r2SCAN+rVV10 predicts that a two-dimensional crystal of vanadium(III) oxychloride in Pmmn, #59 (1-layer slab) has a magnetization M of 0.67 μB per atom. DFT-PBEsol gives the (001) surface of MnS in Fm-3m (14.9 Å film) (remark: not the ground state) a magnetization M of 2.11 μB per atom. DFT (LDA) predicts that the Mn1 S2 Zn1 (110) surface in P4/mmm, #123 (4.9 Å thin film) has a magnetization M of 1.13 μB per atom. WC predicts that the manganese selenide (10-10) surface in P63/mmc, #194 (13.1 Å thin film) (remark: not the ground state) has a magnetization M of 2.02 μB per atom. LAK predicts that CsCl-type PdMn has a magnetization M of 2.24 μB per atom. DFT-PBEsol gives a sheet of ScFeCl6 in R3 (2 layers) a magnetization M of 0.62 μB per atom. DFT-PBEsol gives a (001)-oriented slab of nickel(II) oxide (with a thickness of about 8 Å) (remark: not the ground state) a magnetization M of 0.83 μB per atom. DFT (LDA) predicts that the Ni3 Pd1 (110) surface in Pmmm, #47 (4.1 Å thin film) has a magnetization M of 0.60 μB per atom. DFT-PBE gives the (001) surface of NiWO4 in P2/c (5.0 Å film) a magnetization M of 0.33 μB per atom. LAK gives a two-dimensional crystal of Al1 Fe1 P2 S6 a magnetization M of 0.30 μB per atom. r2SCAN+rVV10 gives Suzuki-type Na6MnCl8 a magnetization M of 0.33 μB per atom. DFT-PBE gives the Al1 Co1 (11-20) surface in P-6m2, #187 (8.1 Å thin film) a magnetization M of 0.35 μB per atom. DFT-PBEsol gives the hexagonal gadolinia (0001) surface (11.7 Å thin film) a magnetization M of 2.80 μB per atom. DFT-PBEsol predicts that the Ce1 Ga2 Pd2 (100) surface in P4/nmm, #129 (8.4 Å thin film) has a magnetization M of 0.14 μB per atom. DFT-PBE predicts that rhombohedral vanadium(III) oxide has a magnetization M of 0.45 μB per atom. DFT (LDA) predicts that the (100) surface of Co3Pd4 in C2/m (15.7 Å film) has a magnetization M of 0.99 μB per atom.